Computed values

1. amorphous mixed oxide of indium, gallium and zinc in the atomic proportions 3:2:1, H atom (neighbours In at 1.89 Å (which has 4 O), In at 2.06 Å (5 O), In at 2.20 Å (5 O); nearest O at 2.48 and 2.66 Å) at an O vacancy holding one H (charge 0; as H on metal; the missing O was bonded to 4 In; nearest metals In at 2.1 Å, In at 2.1 Å, In at 2.1 Å, In at 2.6 Å and In at 2.9 Å): LAK on r2SCAN geometries (remark: not checked against measurements; a learned potential made the glass; it may ionize in a larger cell; this form is never the stable one in HSE06) Fermi contact term of the ¹H hyperfine interaction 20.8 MHz, principal ¹H hyperfine coupling constant of least magnitude 18.2 MHz, intermediate-magnitude principal value of the ¹H hyperfine tensor 18.6 MHz, largest-magnitude principal value of the ¹H hyperfine tensor 25.6 MHz
2. amorphous In-Ga-Zn oxide (In:Ga:Zn = 5:1:6), H atom (neighbours Zn at 1.72 Å (which has 3 O), Zn at 1.79 Å (3 O); nearest O at 2.59 and 2.70 Å) at an O vacancy holding one H (charge 0; as H on metal; the missing O was bonded to 1 In, 1 Ga and 2 Zn; nearest metals Ga at 1.6 Å, In at 2.0 Å, Zn at 2.6 Å, Zn at 2.7 Å and Zn at 2.7 Å): r2SCAN (remark: not checked against measurements; a learned potential made the glass; it may ionize in a larger cell; this form is never the stable one in HSE06) Fermi contact term of the ¹H hyperfine interaction 111 MHz, principal ¹H hyperfine coupling constant of least magnitude 107 MHz, intermediate-magnitude principal value of the ¹H hyperfine tensor 109 MHz, largest-magnitude principal value of the ¹H hyperfine tensor 118 MHz
3. amorphous ternary oxide containing indium and zinc in a mole ratio of 1 to 5, H atom (neighbours In at 1.81 Å (which has 4 O), In at 1.92 Å (5 O); nearest O at 2.75 and 2.85 Å) at an O vacancy holding one H (charge 0; as H on metal; the missing O was bonded to 3 In; nearest metals In at 2.1 Å, In at 2.2 Å, In at 2.8 Å, In at 3.5 Å and Zn at 3.6 Å): HSE06 on r2SCAN geometries (remark: not checked against measurements; a learned potential made the glass; it may ionize in a larger cell; this form is never the stable one in HSE06) Fermi contact term of the ¹H hyperfine interaction 35.1 MHz, principal ¹H hyperfine coupling constant of least magnitude 31.8 MHz, intermediate-magnitude principal value of the ¹H hyperfine tensor 32.5 MHz, largest-magnitude principal value of the ¹H hyperfine tensor 40.9 MHz
4. amorphous mixed oxide of indium, gallium and zinc in the atomic proportions 3:1:1, H atom (neighbours In at 1.72 Å (which has 4 O), In at 2.18 Å (4 O); nearest O at 2.11 and 2.61 Å) at an O vacancy with one H 2.4 Å away (charge 0; as H on metal; the missing O was bonded to 3 In and 1 Ga; the metals nearest to the vacant site are Ga at 1.6 Å, In at 2.3 Å, In at 2.5 Å, In at 3.6 Å and Ga at 3.8 Å): LAK on r2SCAN geometries (remark: not checked against measurements; a learned potential made the glass; it may ionize in a larger cell; this form is never the stable one in HSE06) Fermi contact term of the ¹H hyperfine interaction 88.7 MHz, principal ¹H hyperfine coupling constant of least magnitude 86.5 MHz, intermediate-magnitude principal value of the ¹H hyperfine tensor 87.3 MHz, largest-magnitude principal value of the ¹H hyperfine tensor 92.3 MHz
5. amorphous ternary oxide containing gallium and zinc in a mole ratio of 2 to 1, H atom (neighbours Ga at 1.66 Å (which has 3 O), Ga at 1.79 Å (3 O); nearest O at 2.52 and 2.67 Å) at an O vacancy holding one H (charge 0; as H on metal; the missing O was bonded to 3 Ga; nearest metals Ga at 1.7 Å, Ga at 2.0 Å, Ga at 2.0 Å, Zn at 3.5 Å and Ga at 3.5 Å): HSE06 on r2SCAN geometries (remark: not checked against measurements; a learned potential made the glass; this form is never the stable one in HSE06) Fermi contact term of the ¹H hyperfine interaction 130 MHz, principal ¹H hyperfine coupling constant of least magnitude 118 MHz, intermediate-magnitude principal value of the ¹H hyperfine tensor 120 MHz, largest-magnitude principal value of the ¹H hyperfine tensor 153 MHz
6. amorphous In-Ga-Zn oxide (In:Ga:Zn = 1:3:2), H atom (neighbours Ga at 1.67 Å (which has 4 O), In at 2.12 Å (4 O); nearest O at 2.55 and 2.66 Å) at an O vacancy holding one H (charge 0; as H on metal; the missing O was bonded to 1 In and 2 Ga; nearest metals Ga at 1.7 Å, In at 2.2 Å, Ga at 2.8 Å, Ga at 2.8 Å and Ga at 3.3 Å): r2SCAN (remark: not checked against measurements; a learned potential made the glass; this form is never the stable one in HSE06) Fermi contact term of the ¹H hyperfine interaction 8.7 MHz, principal ¹H hyperfine coupling constant of least magnitude 6.6 MHz, intermediate-magnitude principal value of the ¹H hyperfine tensor 6.7 MHz, largest-magnitude principal value of the ¹H hyperfine tensor 12.7 MHz
7. amorphous mixed oxide of indium, gallium and zinc in the atomic proportions 1:4:1, H atom (neighbours Ga at 1.68 Å (which has 4 O), In at 2.02 Å (5 O); nearest O at 2.60 and 2.85 Å) at an O vacancy holding one H (charge 0; as H on metal; the missing O was bonded to 1 In, 1 Ga and 1 Zn; nearest metals In at 1.9 Å, Ga at 1.9 Å, Zn at 2.3 Å, Ga at 3.5 Å and Ga at 3.7 Å): r2SCAN (remark: not checked against measurements; a learned potential made the glass; it may ionize in a larger cell; this form is never the stable one in HSE06) Fermi contact term of the ¹H hyperfine interaction 51.7 MHz, principal ¹H hyperfine coupling constant of least magnitude 45.7 MHz, intermediate-magnitude principal value of the ¹H hyperfine tensor 46.1 MHz, largest-magnitude principal value of the ¹H hyperfine tensor 63.3 MHz
8. amorphous mixed oxide of indium, gallium and zinc in the atomic proportions 1:2:1, H atom (neighbours Zn at 1.80 Å (which has 4 O), In at 1.97 Å (5 O), In at 2.34 Å (5 O); nearest O at 2.27 and 2.35 Å) at an O vacancy holding one H (charge 0; as H on metal; the missing O was bonded to 1 In, 2 Ga and 1 Zn; nearest metals Ga at 1.8 Å, In at 1.9 Å, Zn at 2.6 Å, Ga at 2.6 Å and In at 3.6 Å): HSE06 on r2SCAN geometries (remark: not checked against measurements; a learned potential made the glass; this form is never the stable one in HSE06) Fermi contact term of the ¹H hyperfine interaction 101 MHz, principal ¹H hyperfine coupling constant of least magnitude 97.0 MHz, intermediate-magnitude principal value of the ¹H hyperfine tensor 98.0 MHz, largest-magnitude principal value of the ¹H hyperfine tensor 107 MHz
9. amorphous In-Ga-Zn oxide (In:Ga:Zn = 2:1:3), H that isn't a hydroxyl's at an O vacancy holding one H (charge 0; with one electron trapped on metals): HSE06 on r2SCAN geometries (remark: not checked against measurements; a learned potential made the glass; such forms are almost never the stable ones; most sites may ionize in a larger cell; some sites aren't minima in HSE06; some sites have a separate and much higher structure than the next lower charge's) mean ¹H A_iso over 10 sites 46 MHz, ¹H hyperfine Fermi contact term (minimum over 10 sites) 2.0 MHz, isotropic ¹H HFCC (max. of 10 sites) 124 MHz, 1σ(A_iso) for ¹H over 10 sites 40 MHz
10. amorphous In-Zn oxide (In:Zn = 1:1), H atom (neighbours In at 1.83 Å (which has 4 O), In at 2.13 Å (5 O); nearest O at 2.83 and 2.86 Å) at an O vacancy holding one H (charge 0; as H on metal; the missing O was bonded to 3 In; nearest metals In at 2.0 Å, In at 2.3 Å, Zn at 2.8 Å, In at 2.8 Å and Zn at 3.2 Å): HSE06 on r2SCAN geometries (remark: not checked against measurements; a learned potential made the glass; it may ionize in a larger cell; this form is never the stable one in HSE06) Fermi contact term of the ¹H hyperfine interaction 30.5 MHz, principal ¹H hyperfine coupling constant of least magnitude 28.8 MHz, intermediate-magnitude principal value of the ¹H hyperfine tensor 29.3 MHz, largest-magnitude principal value of the ¹H hyperfine tensor 33.5 MHz
11. amorphous In-Ga-Zn oxide (In:Ga:Zn = 1:3:6), H atom (neighbours Zn at 1.56 Å (which has 3 O), Zn at 1.75 Å (2 O); nearest O at 2.81 and 2.85 Å) at an O vacancy holding one H (charge 0; as H on metal; the missing O was bonded to 1 Ga and 3 Zn; nearest metals Zn at 1.5 Å, Zn at 1.9 Å, Zn at 2.3 Å, Ga at 2.5 Å and In at 3.6 Å): r2SCAN (remark: not checked against measurements; a learned potential made the glass; it may ionize in a larger cell; this form is never the stable one in HSE06) Fermi contact term of the ¹H hyperfine interaction 59.7 MHz, principal ¹H hyperfine coupling constant of least magnitude 55.3 MHz, intermediate-magnitude principal value of the ¹H hyperfine tensor 55.9 MHz, largest-magnitude principal value of the ¹H hyperfine tensor 67.8 MHz
12. amorphous ternary oxide containing indium and zinc in a mole ratio of 5 to 1, H atom (neighbours In at 2.07 Å (which has 5 O), In at 2.15 Å (5 O), In at 2.25 Å (4 O); nearest O at 2.60 and 2.69 Å) at an O vacancy with one H 2.5 Å away (charge 0; as H on metal; the missing O was bonded to 3 In and 1 Zn; the metals nearest to the vacant site are In at 2.0 Å, In at 2.4 Å, In at 2.5 Å, In at 2.5 Å and Zn at 3.7 Å): LAK on r2SCAN geometries (remark: not checked against measurements; a learned potential made the glass; it may ionize in a larger cell; this form is never the stable one in HSE06) Fermi contact term of the ¹H hyperfine interaction 74.2 MHz, principal ¹H hyperfine coupling constant of least magnitude 71.8 MHz, intermediate-magnitude principal value of the ¹H hyperfine tensor 72.9 MHz, largest-magnitude principal value of the ¹H hyperfine tensor 78.1 MHz
13. amorphous In-Zn oxide (In:Zn = 2:1), H atom (neighbours In at 1.82 Å (which has 4 O), In at 2.01 Å (5 O); nearest O at 2.74 and 2.82 Å) at an O vacancy holding one H (charge 0; as H on metal; the missing O was bonded to 3 In; nearest metals In at 2.1 Å, In at 2.2 Å, In at 2.8 Å, In at 2.9 Å and In at 3.5 Å): LAK on r2SCAN geometries (remark: not checked against measurements; a learned potential made the glass; the structure isn't a minimum in HSE06; this form is never the stable one in HSE06) Fermi contact term of the ¹H hyperfine interaction 31.3 MHz, principal ¹H hyperfine coupling constant of least magnitude 28.5 MHz, intermediate-magnitude principal value of the ¹H hyperfine tensor 29.0 MHz, largest-magnitude principal value of the ¹H hyperfine tensor 36.4 MHz
14. underdense amorphous InGaZnO4 of density 5.24 g/cm³, H that isn't a hydroxyl's at an O vacancy holding one H (charge 0; with one electron trapped on metals): LAK on r2SCAN geometries (remark: not checked against measurements; a learned potential made the glass; such forms are almost never the stable ones; some sites may ionize in a larger cell; some sites aren't minima in HSE06; some sites have a separate and much higher structure than the next lower charge's) a_iso(¹H), mean of 6 sites with 1 Ga and 1 Zn bonded 19 MHz, a_iso(¹H), mean of 9 sites with 1 In and 1 Zn bonded 88 MHz, ¹H A_iso, averaged over the 5 sites where it is bonded to 2 Zn 75 MHz